Computed values

Within harmonic transition-state theory on RPBE//rev-vdW-DF2, the reaction HCl* → Cl* + H* on Al/Ni-terminated NiAl(110) precovered with 8.5 O per nm² (cell cross-section 0.94 nm^2) (remark: the surface itself rearranges; the layer rearranges into a higher form than its reference, and a lower one may exist; the barrier may be too high, as the path starts above the reactants' lowest state) is found to have a log10 of the reverse rate constant in s⁻¹ at 300 °C, per site at unit coverages of 4.1. Within HSE06-D3(BJ)//r2SCAN+rVV10, the reaction SiH2CH3* + H* → SiH2* + CH4(g) (elimination from an adsorbed fragment; the group's CH3 leaves with the other site's H) at two bonded surface atoms (Si-SiH2CH3 and Si-H) on otherwise saturated H/Si(110) surface (slab area 1.25 nm² per cell) (remark: its k-points omit Γ, so the gap may be too wide) is found to have a calculated thin-slab band gap including surface states before the reaction of 2.49 eV, an E_HOMO − E_vac of the slab before the reaction step of -5.38 eV, a slab ε_LUMO referenced to the vacuum level (before reaction) of -2.89 eV and a calculated thin-slab band gap including surface states at the transition state of 2.22 eV. Within PBE0-D3(BJ)//ωB97X-D3(BJ), the gas-phase ion-pair formation e⁻ + Sn(OH)(Me-amd) → Sn(Me-amd)⁺ + OH⁻ + e⁻ (Me-amd: N,N'-dimethylacetamidinato) (remark: not checked against measurements) is found to have a thermodynamic energy threshold E_thr at 0 K of 7.88 eV. Within r²SCAN, interstitial O in amorphous In-Zn oxide (In:Zn = 2:1) (at a site where it rests at charge 0 as a peroxide ion, with O bonded to In at 2.11 Å, In at 2.23 Å, and O bonded to Zn at 1.97 Å, In at 2.20 Å) (remark: a learned potential made the glass; not checked against measurements, and a related check on crystals missed; one site in one model) is found to have a (0/-2) transition level above the valence band of 0.63 eV. Within ωB97X-D3(BJ), the gas-phase oxidative addition CuCp + H2 → CuH2Cp is found to have a Hirshfeld charge of Cu in the first reactant of 0.42 e, a hydrogen-hydrogen internuclear separation in the reacting bond of the second reactant of 0.76 angstrom and a H–H Mayer BO (reacting bond of reactant 2) of 1.00. wurtzite ZnO with Cd on 41.7% of the cation sites (stress-free, one quasi-random Zn28Cd20O48 cell) was studied in LDA (remark: the same calculation in HSE06 missed its lab check), where its calculated energy band gap (counting any defect levels) equals 0.1 eV. The point defect Sb_Ga in GaN (energetically preferred configuration in each charge state) was studied in DD-r2SCAN (remark: not checked against measurements), where its lowest eigenvalue of the elastic dipole tensor in charge state 0 (positive for lattice expansion) equals 11.6 eV, its P_2 (q = 0), elastic dipole tensor eigenvalue with P_1 ≤ P_2 ≤ P_3 (positive for expansion) equals 11.6 eV and its largest principal value of the elastic dipole tensor in charge state 0 (positive for lattice expansion) equals 21.0 eV. Within rev-vdW-DF2, the Ru_4 cluster on a 1T-SnS2 monolayer (putative global minimum, unreacted with the surface) (remark: the same calculation in r2SCAN+rVV10 missed its lab check; rests on an intact structure that is metastable against reacting with the surface; the flat form isn't level) is found to have a cluster binding energy per atom vs. separated adatoms on the surface (positive = bound) of 0.08 eV, an energy per metal atom referenced to the bulk phase of the metal of 1.42 eV and an average binding energy per atom of the supported cluster, free-atom reference (positive = bound) of 5.74 eV.